- Ge2Bi2Se5, nanosheet: HSE06 calculated direct band gap 1.149 eV
- Al3AgCoPdHf3 [#174]: LAK density of states within about 0.2 eV of the Fermi energy 0.388 states/eV per atom
- SnCdAg2S2Se2 [#39]: HSE06 calculated band-gap energy 0.0 eV
- C6H18B3Cl6N3Ge3 [#161]: rVV10 lowest q = 0 optical phonon frequency ν_opt (minus sign if imaginary) 34.29 cm-1
- CuMn3 [#59]: PBEsol (remark: doubtful) ρ_calc 8.870 g/cm3, mean nearest-neighbor separation 2.445 Å, unit-cell edge length a 3.990 Å, b-axis length 4.964 Å, unit cell dimension c 4.316 Å, average distance from the Mn site to its 12 nearest neighbors 2.471 Å
- AgCu2Ga [#123]: PBEsol E_f 0.0 eV atom⁻¹
- AgCuPt2Mn4 [#21], ε_biax = +3% in the (001) plane: AM05 net magnetization 0.0 μB per atom
- In2Al3N5 [#71]: LDA calculated band-gap energy 1.8 eV
- Ag2BaC2O6 [#147]: r2SCAN average electron effective mass 0.66 mₑ
- Sc2GaB2P4N [#44]: r2SCAN ρ_calc 3.264 g/cm3, mean nearest-neighbor separation 2.081 Å, unit-cell edge length a 3.282 Å, b-axis length 24.28 Å, unit cell dimension c 4.075 Å, average distance from the Sc site to its 4 nearest neighbors 2.618 Å
- Ag2TlRbTe2 [#51], P2/m ordering, 50% unlike pairs: HSE06 volume per atom 33 A^3/atom
- Au5Pd [P4/mmm]: PET-OMat-S (machine-learned potential) G_H 16.26 GPa, Hill-averaged Young's modulus 46.97 GPa, single-crystal elastic constant C11 151.4 GPa, single-crystal elastic constant C12 129.4 GPa, single-crystal elastic constant C13 138.3 GPa, single-crystal elastic constant C33 152.5 GPa
- changchengite (BiIrS), -3.6% strain along the [001] axis, no transverse cell relaxation: DD-r2SCANH calculated band-gap energy 1.3 eV
- N (nitrogen) [#71], at 3 GPa: r2SCAN+D3(BJ) (remark: doubtful: two programs disagree under rev-vdW-DF2) volume per atom 15 A^3/atom
- SnNi2Pd2Ge [#12]: SevenNet-0 (machine-learned potential) E_f -0.4 eV atom⁻¹
- CrZr6 [#148]: PET-OMat-S (machine-learned potential) lowest q = 0 optical phonon frequency ν_opt (minus sign if imaginary) 67.60 cm-1